wurtzite CoO(0001) with 5.7 bridging OH per nm² (a model of cobalt's native oxide), carrying the product of O-H* + Mo(NtBu)2(NMe2)2 → O-Mo(NtBu)2(NMe2)* + HNMe2, reaction Mo(NtBu)2(NMe2)* + H2 → MoH(NtBu)2* + HNMe2, simulation cell cross-section 1.40 nm² | r2SCAN+rVV10 (remark: the reference surface relaxed to a lower form) | transition-state Bader charge of the reacting Co atom 1.29 e | transition-state Bader charge of the reacting Mo atom 2.27 e | transition-state Bader charge of the reacting N atom -1.13 e